Computed values

r²SCAN+rVV10 gives BaHf4S12Y2 in #12 (element: S) an E_f(V_S) at the surface of 4.47 eV.